optB88-vdW//rev-vdW-DF2 predicts that CCN adspecies on the Al termination of RuAl(100) (remark: the same calculation in rev-vdW-DF2 missed its lab check) has a formation energy (against CH4(g), NH3(g) and H2(g)) of 3.57 eV.

r²SCAN+rVV10 gives wurtzite-structure GaN containing 16.7 at.% magnesium and 16.7 at.% titanium relative to total cations ((0001) film at -2% biaxial strain, one quasi-random Ga32Mg8Ti8N48 cell) a density of 5.287 g/cm³, an effective polar phonon frequency (perpendicular to c) of 567 cm-1 and an effective polar phonon frequency (along c) of 529 cm-1.

LAK on r²SCAN geometries predicts that an O atom (bonded to 2 In, 1 Ga and 1 Zn; 2.83 Å from the defect) at an O vacancy (charge 0; the missing O was bonded to 2 In and 2 Ga; nearest metals Ga at 1.5 Å, Ga at 1.7 Å, In at 2.3 Å, In at 2.4 Å and Ga at 3.4 Å) in amorphous multicomponent oxide with In, Ga and Zn cations in a mole ratio of 4:1:1 (remark: such values missed their lab check; a learned potential made the glass; the structure isn't a minimum in HSE06) has a quadrupole coupling C_Q of ¹⁷O of -1.76 MHz.

r²SCAN+rVV10//rev-vdW-DF2 gives the reaction Cu(hfac)(vtms)* → Cu(CF3C(O)CC(CF3)O)(vtms)* + H* on Al-terminated θ-CuAl2(001) (hfac: hexafluoroacetylacetonate, vtms: vinyltrimethylsilane, SiC5H12) (remark: this method puts whole depositions too far uphill) a reaction energy (each species adsorbed separately) of 0.47 eV.

RPBE on rescaled rev-vdW-DF2 geometries predicts that Cl in place of one Si atom 3.1 Å below the Ni-terminated δ-Ni2Si(100) surface (axes b < a < c) (remark: the same calculation in rev-vdW-DF2 missed its lab check on pure metals; the clean slab may be magnetic) has a substitution energy (Cl taken from gaseous HCl minus ½ H2, Si returned to solid Si) of 4.71 eV.

DFT (r2SCAN) predicts that an O atom (bonded to 4 In; 2.93 Å from the defect) at an O vacancy (charge 0; the missing O was bonded to 3 In and 1 Ga; nearest metals Ga at 1.8 Å, In at 1.8 Å, In at 2.2 Å, In at 2.5 Å and Ga at 3.3 Å) in amorphous indium-gallium oxide (1:1 In:Ga) (remark: not checked against measurements; a learned potential made the glass; with the core hole its sign may differ) has an initial-state O 1s binding-energy shift (relative to its element's mean in the defect-free film) of 0.11 eV and an initial-state O 1s binding-energy shift (relative to the same atom without the defect) of -0.06 eV.

DFT (r2SCAN) predicts that a single Cl-for-O substitution in an amorphous oxide with cation composition In:Ga:Zn = 1:3:6 (at an O site originally bonded to Ga at 1.82 Å, Zn at 1.87 Å, Zn at 1.94 Å) (remark: a learned potential made the glass; not checked against measurements; one site in one model; the ion has left its site, so it's more like an interstitial near a neutral vacancy) has a transition level below conduction band (+1/-1) of -0.27 eV.

r²SCAN ΔSCF on r²SCAN+rVV10 geometries gives a C atom (in C2H5O; bonded to 2 H, O and C) of reacted EtOH (split into C2H5O (on Hf) and H (on O)) on clean (001) face of HfO₂ in the monoclinic phase (coverage 0.95 per nm²) (remark: not checked against measurements; the surface is metastable, as it has a lower form; other products may be lower) a core-level C 1s binding-energy shift (relative to C bonded to 2 H, O and C in gaseous EtOH) of -0.55 eV, an initial-state part of the C 1s shift (relative to C bonded to 2 H, O and C in gaseous EtOH) of 0.95 eV and a final-state (screening) part of the C 1s shift (relative to C bonded to 2 H, O and C in gaseous EtOH) of -1.50 eV.

r²SCAN+rVV10 predicts that Hf-substitutional Cr in freestanding ML 1T-HfS₂ (remark: the carrier is lower when delocalised; such values missed their lab check) has a transition level above valence band (+1/-1) of -0.14 eV, a transition level below conduction band (+1/-1) of 1.77 eV and a transition level relative to the vacuum level (+1/-1) of -6.85 eV.

DFT (r2SCAN) predicts that Se on Ge's site in diamond-cubic Ge (Fd-3m) (net spin 0 μB at charge +2 and 1 μB at charge +1) (remark: such values missed their lab check) has an emission width at 0 K (electron capture at charge +2) of 0.04 eV.

DFT (r2SCAN) gives the Ca_{Ga}–V_{N} center in hexagonal GaN (net spin 1 μB at charge +1 and 0 μB at charge 0) a mass-weighted displacement ΔQ between the charge states (+1/0) of 3.71 amu^½ Å and a largest displacement of an atom between the charge states (+1/0) of 0.27 Å.

PBEsol on r²SCAN geometries gives Sn-for-Cu substitution in amorphous Cu₅₀Ta₅₀ (mean over sites) (remark: not checked against measurements; a learned potential made the glass; only 2 sites gave a value) a substitution energy (against bulk Sn and bulk Cu) of 0.24 eV.